compound & system & method & remark & potential energy with respect to the substrate at rest and the projectile at infinite separation [eV] \\
\hline
β-Si₃N₄ (0001) with 6.0 NH₂ and 6.0 NH per square nanometre, in which 6.0 NH₂ per square nanometre have been exchanged for Cl & one impact of a neutral 50 eV Ar atom, θ = 0°, impact point 0.1 Å from the uppermost Si atom, impact parameter 1.00 Å to an Cl at +1.7 Å and 0.10 Å to an Si at −0.1 Å relative to the top, Ts = 0 K, at the instant of maximum projectile force & HSE06 on r²SCAN geometries & not checked against measurements; one trajectory, not a mean & 16.18 \\
clean Si₀.₅Ge₀.₅(100)-p(2×2) surface with buckled dimers & one impact of a neutral 50 eV Ar atom, incident at 55° from the normal, on a line that passes 0.66 Å from Si 3.0 Å below the top and 1.91 Å from Si 1.8 Å below the top, slab at 0 K, at the moment of the greatest force on the projectile & r2SCAN & not checked against measurements; one trajectory, not a mean & 17.23 \\
Mo(110)-(2×1)-O, 0.5 ML O in threefold hollow sites & one impact of a neutral 25 eV Xe atom, along the normal, aimed 0.1 Å from the highest Mo atom, closest distance of the line 1.77 Å to O 1.1 Å above the top and 1.78 Å to O 1.1 Å above the top, with the slab at 0 K, when the force on the projectile is greatest & RPBE on r²SCAN geometries & not checked against measurements; one trajectory, not a mean & 13.66 \\
pristine TiN(100) & one impact of a neutral 50 eV Ar atom, 0 K slab, normal-incidence trajectory whose line lies 1.08 Å from N at the top and 1.12 Å from Ti 0.2 Å under the top, taken at the projectile's force maximum & RPBE on r²SCAN geometries & not checked against measurements; one trajectory, not a mean & 23.69 \\